r2SCAN with HSE06's shift predicts that amorphous Si74Na26 oxide (remark: a learned potential made the glass) has a calculated Tauc gap of 6.30 eV and a refractive index at a wavelength of 633 nm of 1.482.